Calculated properties

With PBE+U, we obtain for Rb4Mn3ZnF12 (space group Im-3m) a largest local magnetic moment (spin contribution) of 4.670 μ_B. With RPBE, we obtain for ordered Ga₀.₅Al₁.₅S₃ (space group R3) ((0001)-plane biaxial strain: +1.6%) a theoretical lowest direct bandgap of 2.062 eV.